Bi<sub>3</sub>Y<sub>4</sub>Sb (No. 221) (+3% shear strain between [110] and [001]) was studied in r2SCAN meta-GGA, where its τ<sub>shear</sub> equals 0.578 GPa.
Ge<sub>3</sub>Si<sub>2</sub>C (No. 8) (+3% shear strain between [001] and [010]) was studied in PET-OMAD-S (machine-learned potential), where its τ<sub>shear</sub> equals 1.229 GPa.
Rb3CuO2 (R-3c) (+0.75% shear strain between [0001] and [11-20]) was studied in DFT (PBE) (remark: doubtful), where its τ<sub>shear</sub> equals 0.070 GPa.
Within CHGNet 0.3.0 (machine-learned potential), ZrNbN2 (P3m1) (+0.75% shear strain between [1-100] and [0001]) is found to have a τ<sub>shear</sub> of 0.101 GPa.
Within DFT (PBE), VTiW<sub>2</sub>O<sub>8</sub> (No. 47) (+1.8% shear strain between [010] and [001]) (remark: doubtful) is found to have a τ<sub>shear</sub> of 0.937 GPa.
Within DFT (PBEsol), cuprite (red copper oxide) (+4.5% shear strain between [001] and [110]) (remark: doubtful) is found to have a τ<sub>shear</sub> of 0.173 GPa.
Cu<sub>4</sub>Ni (No. 166) (+1.2% shear strain between [1-100] and [0001]) was studied in DFT (PBEsol) (remark: doubtful), where its τ<sub>shear</sub> equals 0.662 GPa.
In<sub>4</sub>SbBi<sub>3</sub> (No. 51) (+2.25% shear strain between [100] and [001]) was studied in DFT (PBE), where its τ<sub>shear</sub> equals 0.358 GPa.
Within DFT (PBE), tellurium (No. 221) (+4.5% shear strain between [110] and [001]) is found to have a τ<sub>shear</sub> of 0.237 GPa.
ordered Sn<sub>0.5</sub>Ge<sub>0.5</sub>S<sub>2</sub> (No. 10) (+6.75% shear strain between [010] and [001]) was studied in DFT-LDA, where its τ<sub>shear</sub> equals 3.865 GPa.
BiInCs<sub>2</sub>Cl<sub>6</sub> (No. 123) (+3% shear strain between [110] and [001]) was studied in DFT-LDA, where its τ<sub>shear</sub> equals 0.063 GPa.
Within optB88-vdW, B2 osmium monosilicide (+4.5% shear strain between [110] and [001]) is found to have a τ<sub>shear</sub> of 3.745 GPa.